Simulation summary

LDA (VWN) predicts that MoWSi4 [C2/m, no. 12] has a DOS within ~0.2 eV of EF of 0.086 states/eV per atom.
PW91 predicts that Al2BeCSi [P3m1, no. 156] (P = 3 GPa) has a DOS within ~0.2 eV of EF of 0.114 states/eV per atom.
rSCAN gives SnHfS4 [Cmmm, no. 65] a DOS within ~0.2 eV of EF of 0.035 states/eV per atom.
r2SCAN gives ReMoSe4 [P-6m2, no. 187] (remark: doubtful: a missing or small moment may come from starting with too little spin, or none) a DOS within ~0.2 eV of EF of 0.551 states/eV per atom.
LDA gives SnPdAg2 [P3m1, no. 156] a DOS within ~0.2 eV of EF of 0.312 states/eV per atom.
PBEsol gives CuHg2P [Cmcm, no. 63] (remark: doubtful) a DOS within ~0.2 eV of EF of 0.345 states/eV per atom.
PBEsol predicts that CdSiAs2 [R3m, no. 160] ((0001) in-plane biaxial strain of -2.4%) has a DOS within ~0.2 eV of EF of 0.318 states/eV per atom, a strain-induced change in total energy of 8.586 meV per atom and an average in-plane normal stress (+ tensile, − compressive) of -2.355 GPa.
LDA gives MoHfS4 [P-6m2, no. 187] (remark: doubtful) a DOS within ~0.2 eV of EF of 0.146 states/eV per atom.
LDA gives NiIrSi4 [R-3m, no. 166] a DOS within ~0.2 eV of EF of 0.230 states/eV per atom.
PBEsol predicts that Pd2CoMn [Pmmm, no. 47] has a DOS within ~0.2 eV of EF of 0.853 states/eV per atom, a Fermi velocity averaged over the Fermi surface of 3.002 10⁵ m/s, a spin polarization near the Fermi level of -62.53 % and a largest local spin magnetic moment μ_spin of 3.736 μ_B.
LDA gives Fe2AlSi [Fm-3m, no. 225] a DOS within ~0.2 eV of EF of 0.735 states/eV per atom and a Fermi velocity averaged over the Fermi surface of 3.360 10⁵ m/s.
PBEsol predicts that RuW3N4 [P3m1, no. 156] has a DOS within ~0.2 eV of EF of 0.637 states/eV per atom.
vdW-DF2 predicts that Sb2SiO5 [Imm2, no. 44] (in the unit cell of Sb2CO5) has a DOS within ~0.2 eV of EF of 0.056 states/eV per atom.
revPBE predicts that SnMnAg2S4 [I-42m, no. 121] ((001) in-plane biaxial strain of +2%) (remark: doubtful) has a DOS within ~0.2 eV of EF of 0.065 states/eV per atom and a spin polarization near the Fermi level of 18.90 %.
SCAN predicts that AlCd3 [P-6m2, no. 187] (remark: doubtful) has a DOS within ~0.2 eV of EF of 0.337 states/eV per atom and a Fermi velocity averaged over the Fermi surface of 9.193 10⁵ m/s.
r2SCAN gives NbFeSr2O6 [P4/mmm, no. 123] ((110) in-plane biaxial strain of +3%) a DOS within ~0.2 eV of EF of 0.152 states/eV per atom, a spin polarization near the Fermi level of -60.29 %, a largest local spin magnetic moment μ_spin of 4.011 μ_B, a strain-induced change in total energy of 19.55 meV per atom and an average in-plane normal stress (+ tensile, − compressive) of 8.075 GPa.
r2SCAN gives BiNbLi2Se6 [R-3, no. 148] a DOS within ~0.2 eV of EF of 0.619 states/eV per atom.
WC gives TiHfSi2 [Pmc21, no. 26] (ε_[010] = -1%, uniaxial) a DOS within ~0.2 eV of EF of 0.264 states/eV per atom.
PBE gives vacancy-ordered double perovskite MoCs2Cl6 a DOS within ~0.2 eV of EF of 0.761 states/eV per atom, a spin polarization near the Fermi level of 100 %, a Hill shear modulus of 3.93 GPa, a Hill-averaged Young's modulus of 10.35 GPa, a stiffness matrix element C11 of 12.69 GPa and a stiffness matrix element C12 of 7.73 GPa.
PBEsol predicts that WHfN2 [P-6m2, no. 187] (+2.4% strain along [0001], no Poisson relaxation) has a DOS within ~0.2 eV of EF of 0.133 states/eV per atom, a strain-induced change in total energy of 11.12 meV per atom, an applied uniaxial stress (σ > 0 for tension) of 14.22 GPa and a Fermi velocity averaged over the Fermi surface of 2.793 10⁵ m/s.
PBEsol gives MoTiBa2O6 [Fm-3m, no. 225] a DOS within ~0.2 eV of EF of 0.328 states/eV per atom, a Hill shear modulus of 108.2 GPa, a Hill-averaged Young's modulus of 272.0 GPa, a Voigt-Reuss-Hill Poisson ratio ν_VRH of 0.257, a longitudinal sound velocity vl (polycrystalline) of 7.011 km s⁻¹ and an isotropic aggregate VS of 4.011 km s⁻¹.
WC gives Ag7Pd [Pmm2, no. 25] a DOS within ~0.2 eV of EF of 0.292 states/eV per atom.
PBE gives Pd3Co2Fe2 [I4mm, no. 107] a DOS within ~0.2 eV of EF of 0.865 states/eV per atom, a spin polarization near the Fermi level of -65.00 % and a largest local spin magnetic moment μ_spin of 2.877 μ_B.
LDA predicts that simple cubic Bi [Pm-3m] has a DOS within ~0.2 eV of EF of 0.539 states/eV per atom and a Fermi velocity averaged over the Fermi surface of 17.24 10⁵ m/s.
r2SCAN gives PbCd3S4 [Cmmm, no. 65] a DOS within ~0.2 eV of EF of 0.046 states/eV per atom.
r2SCAN gives orthorhombic NiGe [Pnma] (+1.5% biaxial strain in the (001) plane) a DOS within ~0.2 eV of EF of 0.278 states/eV per atom.
PBE predicts that Hf5Ta [P-62m, no. 189] has a DOS within ~0.2 eV of EF of 1.158 states/eV per atom.
PBE gives NiFeB [Ima2, no. 46] a DOS within ~0.2 eV of EF of 0.750 states/eV per atom, a spin polarization near the Fermi level of -48.78 % and a largest local spin magnetic moment μ_spin of 2.129 μ_B.
rev-vdW-DF2 predicts that rock-salt VC [Fm-3m, no. 225] ((001) in-plane biaxial strain of -1%) has a DOS within ~0.2 eV of EF of 0.549 states/eV per atom, a Fermi velocity averaged over the Fermi surface of 4.769 10⁵ m/s, a strain-induced change in total energy of 4.286 meV per atom and an average in-plane normal stress (+ tensile, − compressive) of -8.003 GPa.
LDA predicts that BiAuTe2 [P3m1, no. 156] has a DOS within ~0.2 eV of EF of 0.296 states/eV per atom and a Fermi velocity averaged over the Fermi surface of 4.609 10⁵ m/s.
PBEsol predicts that Zn2PdRu [Pmm2, no. 25] has a DOS within ~0.2 eV of EF of 0.701 states/eV per atom and a Fermi velocity averaged over the Fermi surface of 3.706 10⁵ m/s.
r²SCAN+D3(BJ) gives bcc Rb a DOS within ~0.2 eV of EF of 0.820 states/eV per atom and a Fermi velocity averaged over the Fermi surface of 8.157 10⁵ m/s.